r²SCAN gives RhIrAl4 (C2/m) a volume-normalised absorption cross-section of a small spherical particle in water over 400–700 nm of 7.6 μm²/μm³ and a volume-normalised absorption cross-section of a small spherical particle in water over 700–1350 nm of 4.5 μm²/μm³.

r²SCAN predicts that Ir3Rh3Hf2 (Pmmm) has a volume-normalised absorption cross-section of a small spherical particle in water over 400–700 nm of 12 μm²/μm³ and a volume-normalised absorption cross-section of a small spherical particle in water over 700–1350 nm of 4.0 μm²/μm³.

r2SCAN+rVV10 gives Cm2SiAt2 (P-3m1) a volume-normalised absorption cross-section of a small spherical particle in water over 400–700 nm of 10 μm²/μm³ and a volume-normalised absorption cross-section of a small spherical particle in water over 700–1350 nm of 6.6 μm²/μm³.

r²SCAN gives Y2FeGaC (P4/mmm) a volume-normalised absorption cross-section of a small spherical particle in water over 400–700 nm of 16 μm²/μm³ and a volume-normalised absorption cross-section of a small spherical particle in water over 700–1350 nm of 7.5 μm²/μm³.

r2SCAN+rVV10 gives SrSb (P-62m) a volume-normalised absorption cross-section of a small spherical particle in water over 400–700 nm of 9.1 μm²/μm³ and a volume-normalised absorption cross-section of a small spherical particle in water over 700–1350 nm of 0.49 μm²/μm³.

r²SCAN gives Sc2Mg2CuAu2Zn (P-4m2) a volume-normalised absorption cross-section of a small spherical particle in water over 400–700 nm of 28 μm²/μm³ and a volume-normalised absorption cross-section of a small spherical particle in water over 700–1350 nm of 4.3 μm²/μm³.

r²SCAN gives Sn2Al4La3 (P-62m) a volume-normalised absorption cross-section of a small spherical particle in water over 400–700 nm of 12 μm²/μm³ and a volume-normalised absorption cross-section of a small spherical particle in water over 700–1350 nm of 3.4 μm²/μm³.

r²SCAN predicts that Zn6Ag5Sc (Immm) has a volume-normalised absorption cross-section of a small spherical particle in water over 400–700 nm of 14 μm²/μm³ and a volume-normalised absorption cross-section of a small spherical particle in water over 700–1350 nm of 2.7 μm²/μm³.